First-principles data

formula	symmetry	functional	ΔEf [eV/atom]
Dy6In2C	Fm-3m	r²SCAN	-0.5
LiFeGe2O6	C2/c, monoclinic	r2SCAN+U	-1.9